formula; theory; remark; result
Ir (001) coating on Ti-terminated orthorhombic perovskite-type CaTiO3 (010); r2SCAN+rVV10; -; spacing 1.87 Å
AgInSe2 (103) [I-42d] with a Ti5Al2C3 (0001) [R-3m] overlayer; r2SCAN+rVV10 with HSE06 band edges; this method failed a lab check: a barrier's change between two metals on one substrate; "electron barrier -0.15 eV; hole barrier 1.03 eV"
I41/amd Mo2N(101) on Fm-3m CaF2(111); r2SCAN+rVV10; this method failed a lab check: work of separation; work of separation 0.78 J/m²
FeZn–amorphous ZrO2 interface; DFT-r2SCAN; a learned potential made the glass; "work function of the parted electrode 4.078 eV; unrelaxed work of separation 0.944 J/m²"
Tl(0001) on Ta2C(0001) (anti-CdI2 structure); r2SCAN+rVV10; -; "work of separation 2.21 J/m²; work of adhesion (at most twice the metal's surface energy) 0.94 J/m²; contact angle 0 degrees; spacing 2.52 Å"
6H SiC (0001)B deposited on MoS2 (0001) [P63/mmc]; r2SCAN+rVV10; -; "work of separation 0.63 J/m²; shortest distance across 2.27 Å; interface dipole 0.34 eV"
VPt2/4H-SiC (000-1) Schottky junction; DFT-r2SCAN; -; interface energy 1.04 J/m²
GaGeTe on In2Se3-oct; HSE06 with r2SCAN's spin-orbit shift; unreliable, as it has next to no gap; "calculated lower sheet's gap 1.504 eV; calculated upper sheet's gap 1.585 eV"